Computed values

PET-OMat-S (machine-learned potential) run on IrV2 (No. 139) finished: Hill shear modulus = 77.65 GPa, Hill-averaged Young's modulus = 209.2 GPa, second-order elastic constant C11 = 288.8 GPa, second-order elastic constant C12 = 220.5 GPa, second-order elastic constant C13 = 167.6 GPa, second-order elastic constant C33 = 361.8 GPa
PET-OMAD-S (machine-learned potential) run on Cd3SSe2 (P3m1) finished: atomic volume = 27.0 A^3/atom
PBEsol run on Ni4Ir (No. 71) finished: atomic volume = 11.2 A^3/atom
r2SCAN+rVV10 run on Zr3CdO (No. 63) finished: atomic volume = 18.0 A^3/atom
vdW-DF-cx run on NbSiC2 (No. 156) finished: average DOS within approximately ±0.4 eV of the Fermi level = 0.352 states/eV per atom
PET-OMat-S (machine-learned potential) run on Ni2PtCo3 (No. 10), [010] axis strained uniaxially by +2.25% finished: atomic volume = 11.9 A^3/atom
SevenNet-l3i5 (machine-learned potential) run on Ni4Co (No. 166) finished: atomic volume = 10.8 A^3/atom
WC run on Al5Co4Mo (No. 123), -1.2% equibiaxial strain in (001) finished: average DOS within approximately ±0.2 eV of the Fermi level = 0.597 states/eV per atom